crystal  case  method  remark  result
the aqueous reaction H2O2 + GeH2(GeH3)2 → H2O + GeH(OH)(GeH3)2  undissociated molecules at 1 mol/L in pure water, no explicit solvent  ωB97M-V/C-PCM//B3LYP-D4  checked against only a few measurements  ΔG of reaction (25 °C) -342.4 kJ/mol
aqueous reaction with reactants CH3C(O)OOH and GeH2F(SiH3) and products CH3COOH and GeHF(OH)(SiH3)  pure water as a continuum only, non-dissociated solutes at 1 mol/L  PBE0-D3(BJ)/SMD//B3LYP-D4  checked against only a few measurements  ΔG of reaction (25 °C) -374.0 kJ/mol
aqueous reaction with reactants H2O and Ge(OH)(GeH3)(SiH3)2 and products Ge(OH)2(GeH3)(SiH3) and SiH4  pure water as a continuum only, non-dissociated solutes at 1 mol/L  ωB97M-V/SMD//B3LYP-D4  checked against only a few measurements  ΔG of reaction (25 °C) -28.4 kJ/mol; change in electronic energy on reaction -10.7 kJ/mol
conversion of HF + Ti(OH)3(OSi(OH)3) to SiF(OH)3 + Ti(OH)4 in water  pure water as a continuum only, non-dissociated solutes at 1 mol/L  PBE0-D3(BJ)/SMD//B3LYP-D4  checked against only a few measurements; the continuum hydrates HF too weakly  ΔG of reaction (25 °C) -27.8 kJ/mol